Simulation summary

When Sr4BiNTe (space group Cmcm, No. 63) is calculated with r2SCAN shifted to the HSE06 gap with spin–orbit coupling, the RI (long-wavelength limit) is 2.67, the electronic contribution to the dielectric constant is 7.14, the optical constant n at 589 nm is 3.05, the double refraction at long wavelengths is 0.092, the birefringence at a wavelength of 589 nm is 0.067 and the optical absorption edge at 1 μm⁻¹ (direct transitions only) is 1.41 eV.

When Y6PdBr10 (space group P-1) is calculated with r2SCAN+rVV10 shifted to the HSE06 gap, the RI (long-wavelength limit) is 2.79, the electronic contribution to the dielectric constant is 7.80, the optical constant n at 589 nm is 2.10, the double refraction at long wavelengths is 0.218, the birefringence at a wavelength of 589 nm is 0.199 and the optical absorption edge at 1 μm⁻¹ (direct transitions only) is 0.86 eV.

When Fr3LaSb2O6 (space group P-3m1, No. 164) is calculated with r2SCAN shifted to the HSE06 gap, the RI (long-wavelength limit) is 1.91, the electronic contribution to the dielectric constant is 3.65, the optical constant n at 589 nm is 1.97, the double refraction at long wavelengths is 0.067, the birefringence at a wavelength of 589 nm is 0.081 and the Abbe coefficient is 22.

When silver palladium fluoride (Ag2PdF5) (space group C2/c, No. 15) is calculated with r2SCAN shifted to the HSE06 gap, the RI (long-wavelength limit) is 2.01, the electronic contribution to the dielectric constant is 4.05, the optical constant n at 589 nm is 2.22, the double refraction at long wavelengths is 0.330, the birefringence at a wavelength of 589 nm is 0.636 and the Abbe coefficient is 4.4.

We ran r2SCAN+rVV10 shifted to the HSE06 gap on thallium strontium selenide (Tl2SrSe2) (space group R-3m, No. 166) and found that its RI (long-wavelength limit) is 2.77, its electronic contribution to the dielectric constant is 7.70, its optical constant n at 589 nm is 3.14, its double refraction at long wavelengths is 0.063, its birefringence at a wavelength of 589 nm is 0.163 and its optical absorption edge at 1 μm⁻¹ (direct transitions only) is 2.28 eV.

When LaSb3Te6 (space group P2_1/m, No. 11) is calculated with r2SCAN+rVV10 shifted to the HSE06 gap, the RI (long-wavelength limit) is 4.17, the electronic contribution to the dielectric constant is 17.4, the optical constant n at 589 nm is 4.99, the double refraction at long wavelengths is 0.143, the birefringence at a wavelength of 589 nm is 0.328 and the optical absorption edge at 1 μm⁻¹ (direct transitions only) is 1.06 eV.

When mercury manganese telluride (Hg4MnTe5) (space group I-4, No. 82) is calculated with r2SCAN+rVV10 shifted to the HSE06 gap, the RI (long-wavelength limit) is 3.30, the electronic contribution to the dielectric constant is 10.9, the optical constant n at 589 nm is 3.83, the double refraction at long wavelengths is 0.005, the birefringence at a wavelength of 589 nm is 0.004 and the optical absorption edge at 1 μm⁻¹ (direct transitions only) is 0.72 eV.

When CsCdAuS2 (space group Cmme) is calculated with r2SCAN+rVV10 shifted to the HSE06 gap, the RI (long-wavelength limit) is 2.27, the electronic contribution to the dielectric constant is 5.15, the optical constant n at 589 nm is 2.38, the double refraction at long wavelengths is 0.065, the birefringence at a wavelength of 589 nm is 0.069 and the Abbe coefficient is 15.

We ran r2SCAN shifted to the HSE06 gap on potassium lithium lead oxide (KLiPbO3) (space group P2_1/m, No. 11) and found that its RI (long-wavelength limit) is 1.92, its electronic contribution to the dielectric constant is 3.68, its optical constant n at 589 nm is 2.00, its double refraction at long wavelengths is 0.159, its birefringence at a wavelength of 589 nm is 0.181 and its Abbe coefficient is 13.

Measurements on AgNO3 (Pbca) find a refractive index of 1.73. We ran r2SCAN shifted to the HSE06 gap on AgNO3 (space group P2_12_12, No. 18) and found that its RI (long-wavelength limit) is 1.85, its electronic contribution to the dielectric constant is 3.43, its optical constant n at 589 nm is 1.92, its double refraction at long wavelengths is 0.239, its birefringence at a wavelength of 589 nm is 0.273 and its Abbe coefficient is 17.

When CuNi2TeO6 (space group P1) is calculated with r2SCAN+U shifted to the HSE06 gap, the RI (long-wavelength limit) is 2.08, the electronic contribution to the dielectric constant is 4.33, the optical constant n at 589 nm is 2.16, the double refraction at long wavelengths is 0.098, the birefringence at a wavelength of 589 nm is 0.124 and the Abbe coefficient is 15.

When C5H5Br3GaN (space group P21/c) is calculated with r2SCAN+rVV10 shifted to the HSE06 gap, the RI (long-wavelength limit) is 1.75, the electronic contribution to the dielectric constant is 3.08, the optical constant n at 589 nm is 1.79, the double refraction at long wavelengths is 0.169, the birefringence at a wavelength of 589 nm is 0.185 and the Abbe coefficient is 30.

When SmZnPO (space group R-3m, No. 166) is calculated with r2SCAN shifted to the HSE06 gap, the RI (long-wavelength limit) is 2.77, the electronic contribution to the dielectric constant is 7.66, the optical constant n at 589 nm is 3.01, the double refraction at long wavelengths is 0.006, the birefringence at a wavelength of 589 nm is 0.017 and the optical absorption edge at 1 μm⁻¹ (direct transitions only) is 2.70 eV.

We ran r2SCAN shifted to the HSE06 gap on NaAg(BF4)2 (space group R-3, No. 148) and found that its RI (long-wavelength limit) is 1.41, its electronic contribution to the dielectric constant is 1.99, its optical constant n at 589 nm is 1.42, its double refraction at long wavelengths is 0.002, its birefringence at a wavelength of 589 nm is 0.002 and its Abbe coefficient is 120.

We ran r2SCAN shifted to the HSE06 gap on potassium aluminum germanide (K5AlGe8) (space group R-3m, No. 166) and found that its RI (long-wavelength limit) is 3.23, its electronic contribution to the dielectric constant is 10.4, its optical constant n at 589 nm is 4.14, its double refraction at long wavelengths is 0.110, its birefringence at a wavelength of 589 nm is 1.053 and its optical absorption edge at 1 μm⁻¹ (direct transitions only) is 1.73 eV.

We ran r2SCAN+rVV10 shifted to the HSE06 gap on rubidium cadmium antimonide (Rb4CdSb2) (space group R-3m, No. 166) and found that its RI (long-wavelength limit) is 2.36, its electronic contribution to the dielectric constant is 5.58, its optical constant n at 589 nm is 3.10, its double refraction at long wavelengths is 0.601, its birefringence at a wavelength of 589 nm is 1.362 and its optical absorption edge at 1 μm⁻¹ (direct transitions only) is 1.92 eV.